Mg diffusion along the Σ7 (321)[-111] symmetric tilt grain boundary in fcc Rh was studied in r²SCAN (remark: this method missed its lab check), where its activation energy for diffusion along [-111] (including any defect formation energy) equals 1.79 eV, its activation energy for diffusion along [1-45] (including any defect formation energy) equals 2.13 eV, its activation energy difference relative to bulk diffusion, along the easiest direction equals -1.80 eV and its Qgb − Qv + E_seg (minimum over directions, E_seg < 0 for segregation) equals -1.98 eV.